Computed values

CoSeS [P213] by DFT-r2SCAN => lattice constant a 5.629 Å, density 6.331 g/cm³, mean distance to the nearest neighbour 2.325 Å, shortest distance between two atoms 2.297 Å
Ba3CaRh2O9 [P-3m1], substitutional C impurity at the O site (next to 1 Rh), site fraction 1/18 by DFT-r2SCAN => lattice constant a 5.861 Å, lattice constant c 7.204 Å, mean distance from the doped site to its nearest neighbour 1.641 Å, change in volume per atom 2.373 %